Calculated properties

monoclinic HfO2, missing oxygen atom, charge -1, spin 1/2, on the O site with 4 Hf at a mean 2.20 Å, about C1 symmetry; r²SCAN on HSE06 geometries; total net spin on hafnium atoms 0.70 electrons; total net spin on oxygen atoms 0.30 electrons
HfZrO4 [Pc], vacancy of O next to a vacancy of O, polar orthorhombic phase, Hf and Zr in alternate (001) planes, charge +1, spin 1/2, on the O site with 1 Hf and 2 Zr at a mean 2.11 Å and the O site with 2 Hf and 2 Zr at a mean 2.19 Å, about C1 symmetry; DD-PBE0 on HSE06 geometries; total net spin on hafnium atoms 0.22 electrons; total net spin on oxygen atoms 0.35 electrons; total net spin on zirconium atoms 0.43 electrons
HfSiO4 [No. 141], missing hafnium atom, charge +2, spin 1, about C2 symmetry; HSE06 (remark: the state is in doubt); total net spin on hafnium atoms -0.02 electrons; total net spin on oxygen atoms 2.03 electrons; total net spin on silicon atoms -0.01 electrons